DFT results

Formula & Symmetry & Case & Method & Remark & Result \\
\hline
tetragonal Ni$_2$B & I4/mcm, no. 140 & - & HSE06 & not checked against measurements; this method has a lower state, which isn't used & ballistic conductance per unit area across the (001) plane 1.07 ×10¹⁵ S/m²; ballistic conductance per unit area across the (100) plane 0.835 ×10¹⁵ S/m²; ballistic conductance per unit area across the (110) plane 0.896 ×10¹⁵ S/m²; ballistic conductance per unit area across the (101) plane 1.03 ×10¹⁵ S/m²; ballistic conductance per unit area across the (111) plane 1.02 ×10¹⁵ S/m²; mean ballistic G/A, averaged over all planes 0.969 ×10¹⁵ S/m² \\
hexagonal Li$_5$Ni$_3$N$_3$ & P$\bar{6}$2m, no. 189 & DFT-r2SCAN optimised crystal structure & PBEsol & - & ballistic conductance per unit area across the (0001) plane 1.28 ×10¹⁵ S/m²; ballistic conductance per unit area across the (10$\bar{1}$0) plane 0.121 ×10¹⁵ S/m²; ballistic conductance per unit area across the (11$\bar{2}$0) plane 0.127 ×10¹⁵ S/m²; ballistic conductance per unit area across the (10$\bar{1}$1) plane 1.09 ×10¹⁵ S/m² \\
hexagonal La$_7$Rh$_3$ & P6$_3$mc, no. 186 & DFT-r2SCAN optimised crystal structure & LAK & - & ballistic conductance per unit area across the (0001) plane 0.291 ×10¹⁵ S/m²; ballistic conductance per unit area across the (10$\bar{1}$0) plane 0.240 ×10¹⁵ S/m²; ballistic conductance per unit area across the (11$\bar{2}$0) plane 0.241 ×10¹⁵ S/m²; ballistic conductance per unit area across the (10$\bar{1}$1) plane 0.281 ×10¹⁵ S/m² \\
tetragonal CaCu$_4$Al$_8$ & I4/mmm, no. 139 & DFT-r2SCAN optimised crystal structure & r2SCAN & - & ballistic conductance per unit area across the (001) plane 0.383 ×10¹⁵ S/m²; ballistic conductance per unit area across the (100) plane 0.373 ×10¹⁵ S/m²; ballistic conductance per unit area across the (110) plane 0.406 ×10¹⁵ S/m²; ballistic conductance per unit area across the (101) plane 0.394 ×10¹⁵ S/m²; ballistic conductance per unit area across the (111) plane 0.407 ×10¹⁵ S/m² \\
ZrRhSn & P-62c & r2SCAN structure & LAK & - & ballistic conductance per unit area across the (0001) plane 0.360 ×10¹⁵ S/m²; ballistic conductance per unit area across the (10$\bar{1}$0) plane 0.111 ×10¹⁵ S/m²; ballistic conductance per unit area across the (11$\bar{2}$0) plane 0.114 ×10¹⁵ S/m²; ballistic conductance per unit area across the (10$\bar{1}$1) plane 0.248 ×10¹⁵ S/m² \\
orthorhombic Lu$_3$Os & Pnma, no. 62 & geometry optimized at the r²SCAN level, axis convention c < a < b & PBEsol & - & ballistic conductance per unit area across the (001) plane 0.234 ×10¹⁵ S/m²; ballistic conductance per unit area across the (100) plane 0.222 ×10¹⁵ S/m²; ballistic conductance per unit area across the (010) plane 0.243 ×10¹⁵ S/m²; ballistic conductance per unit area across the (110) plane 0.231 ×10¹⁵ S/m²; ballistic conductance per unit area across the (101) plane 0.230 ×10¹⁵ S/m²; ballistic conductance per unit area across the (011) plane 0.231 ×10¹⁵ S/m² \\
beta1-NiZn & P4/mmm & - & r2SCAN & not checked against measurements & ballistic conductance per unit area across the (001) plane 1.05 ×10¹⁵ S/m²; ballistic conductance per unit area across the (100) plane 0.683 ×10¹⁵ S/m²; ballistic conductance per unit area across the (110) plane 0.593 ×10¹⁵ S/m²; ballistic conductance per unit area across the (101) plane 0.782 ×10¹⁵ S/m²; ballistic conductance per unit area across the (111) plane 0.732 ×10¹⁵ S/m²; mean ballistic G/A, averaged over all planes 0.765 ×10¹⁵ S/m² \\
cubic Pt$_7$Cu & Fm$\bar{3}$m, no. 225 & - & HSE06 & not checked against measurements; this method has a lower state, which isn't used & ballistic conductance per unit area across the (001) plane 1.34 ×10¹⁵ S/m²; ballistic conductance per unit area across the (110) plane 1.34 ×10¹⁵ S/m²; ballistic conductance per unit area across the (111) plane 1.27 ×10¹⁵ S/m²; mean ballistic G/A, averaged over all planes 1.34 ×10¹⁵ S/m² \\
δ′-Al3Li & Pm-3m & - & LAK & not checked against measurements & ballistic conductance per unit area across the (001) plane 0.897 ×10¹⁵ S/m²; ballistic conductance per unit area across the (110) plane 0.905 ×10¹⁵ S/m²; ballistic conductance per unit area across the (111) plane 0.880 ×10¹⁵ S/m²; mean ballistic G/A, averaged over all planes 0.899 ×10¹⁵ S/m² \\
α-ZrSi & Pnma & r2SCAN structure, axes b < c < a & r2SCAN & - & ballistic conductance per unit area across the (001) plane 0.230 ×10¹⁵ S/m²; ballistic conductance per unit area across the (100) plane 0.243 ×10¹⁵ S/m²; ballistic conductance per unit area across the (010) plane 0.247 ×10¹⁵ S/m²; ballistic conductance per unit area across the (110) plane 0.243 ×10¹⁵ S/m²; ballistic conductance per unit area across the (101) plane 0.242 ×10¹⁵ S/m²; ballistic conductance per unit area across the (011) plane 0.247 ×10¹⁵ S/m² \\
Au$_3$Zn (R2) & - & r2SCAN-optimized geometry, lattice parameters a > b > c & r2SCAN & - & ballistic conductance per unit area across the (111) plane 0.420 ×10¹⁵ S/m² \\
orthorhombic Ca$_2$Zn$_3$Sn$_6$ & Cmcm, no. 63 & geometry optimized at the r²SCAN level, axis convention c < a < b & r2SCAN+SOC & - & ballistic conductance per unit area across the (111) plane 0.195 ×10¹⁵ S/m² \\